First-principles data

formula, space group, theory, remark, formation energy [eV per atom]
C2KO6Sc, R-3, RPA@r2SCAN, -, -2.25
AgScSe4Ti, Imma, HSE06, doubtful: it includes the strain energy of another functional's geometry, -1.27